Calculated properties

Crystal; Symmetry; Case; Theory; Atomic volume [Å^3/atom]
SrCaZr₂O₆; No. 121; +1% uniaxial strain along [001]; SevenNet-l3i5 (machine-learned potential); 14.0
LaScH₆; No. 166; -; PET-OMat-S (machine-learned potential); 8.9
Sr₂Zn₃As₂O₂; No. 139; -; r²SCAN; 17.6
HfPb₅C₃Ge₃; No. 156; -; GGA-PBEsol; 22.2
Sn₃SiO₈; No. 65; Pmmm order with 50% unlike pairs; MACE-MPA-0+D3(BJ) (machine-learned potential); 11.1
ZrTaSi₂; No. 11; -0.8% uniaxial strain along [001]; GGA-PBE; 16.4
CdZnSn₄O₁₀; No. 38; -; MACE-MPA-0 (machine-learned potential); 14.1
TiMoH; No. 8; -; PET-OMat-S (machine-learned potential); 11.5